Computed values

Rh₃V (P6₃/mmc) by r2SCAN → nearest neighbours (V–Rh) 2.64 Å
Fe3O4 (Cmcm) by r²SCAN+U → gap slope with pressure -10.0 meV/GPa, computed gap slope with log volume 1.97 eV, computed least direct gap slope with log volume 1.89 eV, log moment slope with log volume 0.08, hydrostatic bulk modulus 196 GPa [measured: Fe3O4 (Fd-3m): bulk modulus = 183.4 GPa]